DFT results

Crystal & Space group & System & Method & Magnetic moment [Bohr magnetons per atom] \\
\hline
cubic Ni$_5$O$_8$ & F$\bar{4}$3m & - & GGA-PBEsol & 0.00 \\
Zr2Fe8SiGe3 & Amm2 & spins ferromagnetic & HISS & 1.66 \\
tetragonal CoPt$_2$Pd$_5$ & I4/mmm & ferromagnetic configuration & PBEsol+SOC & 0.48 \\
tetragonal FeCo$_5$Al$_4$ & P4/mmm & at p = 10 GPa & r²SCAN & 0.55 \\
Co6Pd2SiGe3 & P3m1 & - & DFT-LDA & 0.00 \\
monoclinic Cu$_5$Co$_2$Ni$_5$ & C2/m & - & r²SCAN & 0.54 \\
monoclinic ZrScFe$_7$ & Cm & - & r²SCAN & 1.65 \\
rhombohedral CdFe$_3$O$_4$ & R$\bar{3}$m & - & HISS & 0.00 \\